Computed values

Within r2SCAN, Ce2Ir2In (space group P4/mbm, no. 127) is found to have a net moment of 0.0 μB per atom.

MgWO4 (space group F-43m, no. 216) was studied in PBE, where its net moment equals 0.0 μB per atom.

Zn2Ru2O7 (space group P-31m, no. 162) was studied in r2SCAN, where its net moment equals 0.0 μB per atom.

RbBaPt4 (space group Cmmm, no. 65) was studied in r2SCAN, where its net moment equals 0.0 μB per atom.

Within r²SCAN+rVV10, NbBr4 (space group Cc, no. 9) is found to have a net moment of 0.0 μB per atom.

TaMoO4 (space group P2/c, no. 13) was studied in r²SCAN+rVV10, where its net moment equals 0.0 μB per atom.

Within r2SCAN, Sr2LaSbO6 (space group P21/c, no. 14) is found to have a net moment of 0.0 μB per atom.

Cs3V2Br9 (space group P63/mmc) was studied in r²SCAN+U (remark: the magnetic order is undecided), where its net moment equals 0.3 μB per atom.

Co5H (space group C2221, no. 20) was studied in r2SCAN, where its net moment equals 1.4 μB per atom.

Within r²SCAN+U, Mn2WO6 (space group P312, no. 149) is found to have a net moment of 0.2 μB per atom.

Within r2SCAN, LuCo4B4 (space group P42/n, no. 86) (remark: the magnetic order is undecided) is found to have a net moment of 0.0 μB per atom.

Within r2SCAN, Ti2SnO6 (space group P42/mnm) is found to have a net moment of 0.0 μB per atom.

MgAg3PS (space group F-43m, no. 216) was studied in r²SCAN+rVV10, where its net moment equals 0.0 μB per atom.

dolomite-type SrMg(CO3)2 was studied in HSE06, where its net moment equals 0.0 μB per atom.

Within r2SCAN, Na2Li3AuS3 (space group Aem2, no. 39) is found to have a net moment of 0.0 μB per atom.

TlAgHgSe3 (space group Cm, no. 8) was studied in r²SCAN+rVV10, where its net moment equals 0.0 μB per atom.

Within r²SCAN+rVV10, K2Lu5Au3O10 (space group R3m) is found to have a net moment of 0.0 μB per atom.

Within r²SCAN+U+rVV10, FeNbCl6 (space group P-1, no. 2) (remark: the magnetic order is undecided) is found to have a net moment of 0.4 μB per atom.

Ba3Sc2O5Cl2 (space group I4/mmm, no. 139) was studied in r²SCAN0, where its net moment equals 0.0 μB per atom.

Cs2SnI2Br4 (space group I4/mmm) was studied in HSEsol, where its net moment equals 0.0 μB per atom.

Within PBE, ZrMnH3 (space group Cmcm, no. 63) is found to have a net moment of 0.0 μB per atom.

Within r2SCAN, MgBe2S4 (space group P21/c, no. 14) is found to have a net moment of 0.0 μB per atom.

Rb2WO4 (space group C2/m, no. 12) was studied in r²SCAN+rVV10, where its net moment equals 0.0 μB per atom.

Within r2SCAN, fcc Pr (space group Fm-3m) (remark: 4f moments left out) is found to have a net moment of 0.0 μB per atom.